When Na3NdAc2Te6 (space group C2/m) is calculated with HSE06 hybrid DFT (remark: 4f levels left out), the calculated direct band gap is 2.20 eV, the calculated band gap in the presence of spin-orbit coupling is 1.83 eV and the calculated minimum direct band gap with spin-orbit coupling is 1.99 eV. We ran r2SCAN meta-GGA on monoclinic Y4Mg3Ni2 (space group P2/m, No. 10) and found that its perceptual lightness L* is 78, its CIE a* is 2, its b* value is 4 and its CIELAB chroma C* is 4. When mozartite CaMnSiO4(OH) is calculated with r2SCAN+U, the net magnetization is 0.44 μB/atom. We ran r2SCAN meta-GGA on orthorhombic Ta4RhC2 (space group Cmcm, No. 63) and found that its average Bader charge of Ta is 1.46 e, its average Bader charge of Rh is -1.71 e and its average Bader charge of C is -2.06 e. We ran r2SCAN meta-GGA on orthorhombic Sc2Cu4Ga3 (space group Cmce, No. 64) and found that its ρλ product along the least favorable axis is 20.0 ×10⁻¹⁶ Ω m². When rhombohedral ScMgAu4Al2 (space group R-3m, No. 166) is calculated with r2SCAN meta-GGA, the perceptual lightness L* is 84, the CIE a* is 3, the b* value is 4 and the CIELAB chroma C* is 4. We ran r2SCAN meta-GGA on cubic Fe2WAl (space group Fm-3m, No. 225) and found that its C_abs/V of a small sphere in water (400–700 nm) is 9.3 μm²/μm³ and its C_abs/V of a small sphere in water (700–1350 nm) is 4.1 μm²/μm³. When monoclinic MgGaTe3 (space group P21/m, No. 11) is calculated with r2SCAN+rVV10, the C_abs/V of a small sphere in water (400–700 nm) is 17 μm²/μm³ and the C_abs/V of a small sphere in water (700–1350 nm) is 1.8 μm²/μm³. We ran r2SCAN meta-GGA on hexagonal La2ZnAl3 (space group P63/mmc, No. 194) and found that its formation energy is -0.48 eV per atom. When Ba2AgSn2 (space group C2/m) is calculated with r2SCAN meta-GGA, the calculated E_gap is 0.00 eV. When monoclinic Mo5Al (space group C2/m, No. 12) is calculated with r2SCAN meta-GGA, the average volume per atom is 15.5 Å3/atom. We ran r2SCAN meta-GGA on cubic Cs2TlBiF6 (space group Fm-3m, No. 225) and found that its K0 is 33 GPa.